Simulation summary

Compound; Symmetry; Case; Theory; Result
SrEuCN2Br2; Cm; 151Eu Mössbauer parameters; r2SCAN meta-GGA; "Eu Mössbauer shift δ (w.r.t. EuF3) -13.6 mm/s; Mössbauer quadrupole coupling of europium 7.47 mm/s; Vzz at the Eu nucleus 5.94 ×10²¹ V/m²; EFG asymmetry parameter η at the Eu site 0.62"
Ir8Ni2V; C2/m; -; r2SCAN meta-GGA; "reflectivity (450 nm) 71 %; reflectivity (550 nm) 73 %; reflectivity (633 nm) 74 %; reflectivity (650 nm) 74 %"